Calculated properties

* C7H15NO3 in P21: r2SCAN+rVV10 volume 7.5 Å³ per atom
* SrGa2P2 in P63/mmc: HSE06 hybrid DFT theoretical band gap 0.65 eV
* TiPt12In3 in P4/mmm: r2SCAN meta-GGA field gradient Vzz (Ti) -0.32 ×10²¹ V/m², field gradient's asymmetry (Ti) 0.00, quadrupole coupling size (Ti) 1.91 MHz, highest NQR line (Ti) 0.410 MHz
* Na3La2NpTe6 in C2/m: r2SCAN+rVV10 electron density of states mass 1.2 m_e, effective density of conduction states at 300 K 3.5e+19 per cm³, distance to the next conduction band of its spin 0.00 eV, hole mass 3.3 m_e, hole density of states mass 3.0 m_e, effective density of valence states at 300 K 1.3e+20 per cm³
* TlCuPuS3 in Cmcm: r2SCAN meta-GGA energy above hull 0.0 meV/atom, cohesive energy 4.21 eV/atom, density 7.05 g/cm³, formation energy with spin-orbit coupling -1.174 eV/atom
* Ba5SrO6 in C2/m: HSE06 hybrid DFT theoretical least direct gap 3.48 eV, theoretical band gap with spin-orbit coupling 3.45 eV
* Sr2Zn4In3Sn in P-4m2: r2SCAN meta-GGA formation energy -0.36 eV per atom
* ZrTi2Pd4As4 in Pm: r2SCAN meta-GGA theoretical band gap 0.00 eV
* Li6PaO6 in R-3m: r2SCAN meta-GGA magnetisation 0.077 T, spin polarisation at Fermi level -80 %
* Ac2MgRuO6 in Fm-3m: r2SCAN meta-GGA electron density of states mass 3.1 m_e, effective density of conduction states at 300 K 1.4e+20 per cm³, distance to the next conduction band of its spin 0.00 eV, distance to the conduction bottom of the other spin 2.04 eV, hole mass 2.7 m_e, hole density of states mass 11 m_e
* BaCe2MnS5 in I4/mcm: r2SCAN meta-GGA density 4.85 g/cm³
* LiV4O10 in P1: r2SCAN+U mean Bader basin volume (Li) 3.4 Å³, mean Bader basin volume (V) 7.5 Å³, mean Bader basin volume (O) 15.9 Å³
* K4Y3USe8 in R-3m: r2SCAN+rVV10 hole mass (in the ab plane) 1.1 m_e
* CaIn2F6 in C2/c: r2SCAN meta-GGA mean Bader charge (Ca) 1.70 e, mean Bader charge (In) 1.54 e, mean Bader charge (F) -0.80 e
* strontium iodate in P-1: r2SCAN meta-GGA formation energy -1.14 eV per atom [experiment: formation enthalpy -1019.2 kJ/mol (298 K)]
* lanthanum sesquioxide in R-3c: r2SCAN meta-GGA nearest neighbours (La–O) 2.40 Å